Calculated properties

According to a collision-limit estimate on ωB97M(2)//PBE0-D3(BJ), the gas-phase reaction W(OH)6 → W(OH)5 + OH (remark: not checked against measurements) has a log10 of an upper bound on the high-pressure rate constant in s⁻¹ at 200 °C of -17.1, a log10 of an upper bound on the high-pressure rate constant in s⁻¹ at 300 °C of -10.9 and a log10 of an upper bound on the high-pressure rate constant in s⁻¹ at 400 °C of -6.6.

According to DFT-HSE06, oxygen vacancy near the a-SiO2/a-InGaZnO4 interface (4.3 Å into the amorphous InGaZnO4 from interface 2, at a site bonded to 4 Zn) (remark: one site in one model) has a net spin moment, q = +2 of 0.00 μ_B and a d_min(Zn–Zn) across the vacancy, q = +2 of 3.08 Å.

At the HSE06//r2SCAN+rVV10 level, the removal of one surface atom as H2O(g) on rearranged amorphous SiO2 with free OH groups after adsorption of 5.5 HCl/nm² (1.45 nm² cell) (remark: not checked against measurements; a rebuilt layer, which a real surface needn't reach; an upper bound; one patch of a glass that a learned potential made) shows a minimum removal energy over the sites sampled, any ligands coming from the surface of 0.44 eV.

According to r2SCAN on HSE06 geometries, the Sc_{i} defect in c-Si (charge 0, spin 3/2, about Td symmetry, nucleus: Sc with 10 Si at 2.50 to 2.79 Å, part of the defect and with the most spin) (remark: not checked against measurements; the ground state is unsure; sensitive to the k-mesh) has an e²qQ/h of ⁴⁵Sc of 0.00 MHz.

According to ωB97M-V without VV10//ωB97X-D3(BJ), gaseous dmamp (name: 1-dimethylamino-2-methyl-2-propoxyl radical) (remark: not checked against measurements) has an α_iso (static, electronic) of 14.6 Å³.

At the r2SCAN+rVV10 level, wurtzite AlN co-doped with In (4.17% of cation sites) and Y (4.17% of cation sites) (stress-free, one quasi-random Al44In2Y2N48 cell, single domain) (remark: this method missed its lab check) shows a d33 of 6.1 pm/V, a d31 of -2.5 pm/V, a d15 of -3.1 pm/V and an effective d33,f of a film clamped by its substrate, along c of 4.46 pm/V.

At the r2SCAN-D4//ωB97X-D3(BJ) level, the gas-phase oxidative addition Ru(tmm)(CO)2 + CH3CH2I → Ru(C2H5)(tmm)I(CO)2 (tmm: trimethylenemethane) (remark: the same calculation in ωB97M-V missed its lab check on activation energies; backside and radical paths weren't searched) shows an activation enthalpy at 298 K relative to the separated reactants on the singlet surface of 42.4 kJ/mol.

According to DFT-r2SCAN, interstitial H at the coincidence interface of Si-terminated CoSi2(111) with N-terminated wurtzite AlN(000-1) (one solute atom per 1.10 nm², matched at 9:13 surface cells, rotated by 13.9°, AlN strained by 0.7% and 0.7%) (remark: not checked against measurements; an idealized interface, with no sites tried inside the AlN; the conductor would break within itself first) has a surface segregation energy of an interstitial solute from bulk CoSi2 onto the CoSi2 fracture surface (< 0 when bound) of -1.44 eV.

According to ωB97M-V//PBE0-D3(BJ), the gas-phase reaction SiH3(CH2Ph) → SiH2 + toluene has a ΔrH(298 K) of 223.0 kJ/mol, a reaction free energy at 298 K and 1 bar of 173 kJ/mol, a reaction free energy at 500 K and 1 bar of 139 kJ/mol and a reaction free energy at 700 K and 1 bar of 106 kJ/mol.

At the r2SCAN+rVV10 with spin–orbit coupling level, a vacancy of Pd in free-standing monolayer PdSe2 (pentagonal) (remark: such values missed their lab check) shows a (+1/0) defect level above the top of the valence band of -0.31 eV, a (+1/0) defect level below the bottom of the conduction band of 1.91 eV, a CTL (+1/0) w.r.t. vacuum of -5.92 eV, a (0/−1) defect level above the top of the valence band of 0.99 eV, a (0/−1) defect level below the bottom of the conduction band of 0.61 eV and a CTL (0/-1) w.r.t. vacuum of -4.62 eV.

According to rev-vdW-DF2, an ordered monolayer of the silanetriol C6H8O3Si (O-H* + R-Si(OH)3 → O-Si(OH)2R* + H2O, R = phenyl) on β-Si3N4(0001) with OH at 6.0 × 10¹⁴ cm⁻² and NH at 6.0 × 10¹⁴ cm⁻² (remark: not checked against measurements; the silanes aren't cross-linked; a small difference, which magnifies errors) has a reaction energy ΔE_r per molecule inserted into the monolayer (from 2.00 to 4.00 molecules/nm², negative if downhill) of -0.6 eV.

At the B3LYP-D4/C-PCM with no outer waters level, aqueous [MoO2(PO4)(OH)(H2O)]²⁻ (distorted octahedral, singlet, ligand bound by 2 phosphoryl O; ligand, in any protonation state: phosphate) shows a shortest bond length from Mo to the ligand's phosphoryl O of 2.006 Å, a longest bond length from Mo to the ligand's phosphoryl O of 2.148 Å, a shortest bond length from Mo to oxo of 1.706 Å, a longest bond length from Mo to oxo of 1.722 Å, a Mo–O_OH distance of 1.923 Å and a molybdenum–water bond length of 2.578 Å.

According to scalar-relativistic MP2, an isolated pair of neutral Mo and Os atoms (lowest electronic state found, classical scattering by the repulsive part of the potential, by centre-of-mass energy) (remark: not checked against measurements; less sure, as one determinant describes the pair poorly; far from CCSD(T), as second order isn't enough) has a momentum transfer cross-section σ_mt at a collision energy of 100 eV of 4.69 Å², a momentum transfer cross-section σ_mt at a collision energy of 300 eV of 3.24 Å², a momentum transfer cross-section σ_mt at a collision energy of 1000 eV of 1.95 Å² and a momentum transfer cross-section σ_mt at a collision energy of 3000 eV of 1.09 Å².

At the harmonic transition-state theory on optB88-vdW//rev-vdW-DF2 level, the reaction Ti(N(CH3)2)4* → Ti(N(CH3)2)3* + N(CH3)2* on Si-terminated C54-TiSi2(111) precovered with 8.8 Cl per nm² (1.82 nm² cell) (remark: the same calculation in rev-vdW-DF2 missed its lab check on clean surfaces' barriers; the surface itself rearranges; the layer rearranges into a higher form than its reference, and a lower one may exist; may include a further rebuilding of the surface; any barrier to entering the layer is left out; only an estimate, as no saddle converged; may be too fast, as any rise to the separated fragments isn't counted) shows a log10 of the reactive uptake coefficient at 300 °C, excluding site blocking by the layer of -6.9.

At the HSE06 on r2SCAN geometries level, an In atom (bonded to 5 O; to 6 O without the defect; 2.54 Å from the defect) at an O vacancy (charge +2; the missing O was bonded to 3 In; nearest metals In at 2.5 Å, In at 2.5 Å, In at 2.5 Å, In at 3.3 Å and Zn at 3.4 Å) in amorphous In-Ga-Zn-O (In:Ga:Zn = 2:1:2) (remark: such values missed their lab check, which had only other elements; a learned potential made the glass; includes a lasting rearrangement of the glass; the sign means little, as η is near 1) shows a C_Q(¹¹⁵In) of -314 MHz.

According to LAK on r2SCAN geometries, a Ga atom (bonded to 4 O; 2.63 Å from the defect) at an O vacancy holding two H (charge +2; as one H on metal and a hydroxyl; the missing O was bonded to 3 Ga; nearest metals Ga at 2.0 Å, Ga at 2.2 Å, Ga at 2.6 Å, Ga at 3.2 Å and Ga at 3.4 Å) in amorphous In-Ga oxide (In:Ga = 1:5) (remark: such values missed their lab check; a learned potential made the glass) has a ⁷¹Ga quadrupolar coupling constant C_Q of 14.4 MHz.